DFT results

crystal  space group  case  expt.  theory  remark  result
NiPtBi3  P21/m  -0.75% uniaxial strain along [001]  -  r²SCAN  -  volume 23 Å³/atom
CS2  Pbcn  at 1.5 GPa  -  HSE06+D3  -  calculated band gap 3.5 eV
Al4Ni3Ag  P-4m2  -  -  EAM (force field)  -  single-crystal elastic constant C44 51.92 GPa; Poisson's ratio (Voigt–Reuss–Hill average) 0.345
Ag5Au2  C2/m  -1% biaxial strain in the (100) plane  -  r²SCAN  -  volume 17 Å³/atom
VPd$_4$Au$_3$  Fmmm  (001)-plane biaxial strain: -2%  -  PET-OMat-S (machine-learned potential)  -  ΔE vs. the undeformed cell 6.301 meV/atom; mean in-plane stress σ$_∥$ (positive = tensile) -3.316 GPa
Ni$_2$Ag$_2$Sn$_3$  Amm2  -  -  r²SCAN  -  bulk modulus K 80 GPa
Ne  Im$\bar{3}$m  -  Ne (solid, Fm-3m): electron mass 0.5 m_e (from Wannier series of CH3I impurity, impurity exciton spectra)  HSE06+D3  -  m$_e$* 0.77 m_0
Sr$_4$TeSe$_3$  Imma  -  -  AM05  doubtful: it includes the strain energy of another functional's geometry  total energy with respect to the P4/mmm-ordered phase -1.273 meV/atom
Sr2MoCdO6  Fm-3m  -  -  r²SCAN  -  mass density 5.755 g cm⁻³; average distance from each atom to its closest neighbor 2.133 Å; a-axis lattice constant 8.211 Å; average Mo-site bond length (6 nearest neighbors) 1.903 Å
GeSi$_6$C$_3$  R3m  at a pressure of 3 GPa  -  r²SCAN+rVV10  doubtful: the cell's symmetry or starting geometry may have kept it from a lower structure  a-axis lattice constant 3.037 Å; cell parameter along the c axis 50.70 Å; mass density 3.408 g cm⁻³; average distance from each atom to its closest neighbor 1.978 Å; shortest Ge–neighbor distance in the first coordination shell 2.140 Å; distance from Ge to its farthest first-shell neighbor 2.140 Å
NaLiSnF$_6$  P312  -  -  r²SCAN  -  calculated lowest direct bandgap 6.239 eV
In6S2Se2Te5  C2/m  on the lattice of Sb6S2Se2Te5  -  rev-vdW-DF2  -  calculated band gap 0.0 eV